NbCu (P-6m2)
functional: DFT (PBEsol)
density of states within about 0.2 eV of the Fermi level: 0.799 states/eV per atom
mean Fermi velocity: 5.005 10⁵ m/s

Cr2GaAs (P21)
functional: PET-OMat-S (machine-learned potential)
remark: without LO-TO splitting
top optical phonon: 294 cm⁻¹

tetragonal CaCuGaP₂ (I4̄m2, tetragonal)
functional: rev-vdW-DF2
volume: 18 Å³ per atom

PtCuAl2 (P4/mmm)
functional: DFT (PBEsol)
density: 9.485 g/cm³
mean distance to the nearest neighbour: 2.620 Å
lattice constant a: 4.079 Å
lattice constant c: 3.289 Å
mean distance from the Pt site to its 8 nearest neighbours: 2.620 Å

rhombohedral Hg₂Zn₅S₆Se (R3m, rhombohedral)
functional: Stillinger-Weber (force field)
volume: 22 Å³ per atom

Ba3HfZrSnO9 (Amm2)
functional: TPSS
calculated band gap: 3.7 eV

KScPb2O6 (Amm2), at 12 GPa
functional: r2SCAN meta-GGA
longest distance from Pb to its first shell of neighbours: 2.153 Å
change in volume: -9.418 %

cubic lead zirconate (Pm3̄m, cubic), initial space group: Pm-3m
functional: HSE06 hybrid DFT
calculated band gap: 3.5 eV

tetragonal ordered Hf₀.₅Zr₀.₅O₂ (I4₁/a, tetragonal)
functional: MACE-MPA-0 (machine-learned potential)
energy of formation: -3.6 eV per atom

tetragonal Th₂GaH₄ (I4/mcm, tetragonal)
functional: MACE-MPA-0 (machine-learned potential)
shear modulus (Hill average): 56.18 GPa
Young's modulus (Hill average): 141.8 GPa
elastic constant C11: 167.0 GPa
elastic constant C12: 59.89 GPa
elastic constant C13: 59.69 GPa
elastic constant C33: 202.4 GPa

rhombohedral Hf₃Sn₃N₈ (R3, rhombohedral)
functional: DFT (PBEsol)
remark: doubtful
static permittivity: 15

tetragonal AgBiTa₂O₇ (P4/mmm, tetragonal)
functional: MACE-MPA-0+D3(BJ) (machine-learned potential)
volume: 15 Å³ per atom

NbSiC2 (R3m)
functional: PW91
remark: doubtful: it includes the strain energy of another functional's geometry
energy of formation: 0.1 eV per atom

tetragonal Ca₂VGeO₆ (P4/mmm, tetragonal)
functional: DFT (PBE)
net moment: 0.1 μB per atom

orthorhombic ordered Hf₀.₂₅Ti₀.₇₅Si (Pmma, orthorhombic)
functional: MACE-MPA-0 (machine-learned potential)
remark: doubtful: it relaxed to a cell whose proportions differ from the given one's by over 8%
volume: 15 Å³ per atom

orthorhombic TiTa₂WAl₈ (Imm2, orthorhombic)
functional: r2SCAN+rVV10
density of states within about 0.4 eV of the Fermi level: 0.470 states/eV per atom